Computed values

Task: estimate the PBEsol ΔSCF on r2SCAN+rVV10 geometries result for a surface Ir atom (bonded to 9 Ir, and to O of the adsorbate; level with the adsorbate-free surface's top heavy atom) beside intact adsorbed iPrOH on bare Ir(111) (coverage 0.98 per nm²).
Answer: Ir 4f7/2 BE (vs. EF, one-point calibration to experiment) 60.65 eV and Ir 4f7/2 binding energy shift relative to the substrate peak -0.16 eV